DFT results

* glassy InGaZnO4, Zn atom (with a share of the trapped electrons; neighbours O at 1.91, 2.04 and 2.12 Å; nearest metal In at 2.48 Å; 2.24 Å from the defect) at interstitial H (charge -1; as a hydroxyl; nearest metals Zn at 2.2 Å, Zn at 2.4 Å, In at 2.8 Å, Ga at 2.9 Å and Zn at 3.1 Å): LAK on r²SCAN geometries (remark: such values missed their lab check; a learned potential made the glass; metals trap two of the electrons, and in HSE06 such forms are almost never as stable as charge +1; includes a lasting rearrangement of the glass; the sign means little, as η is near 1) quadrupole coupling C_Q of ⁶⁷Zn -23.6 MHz, field-gradient asymmetry η 1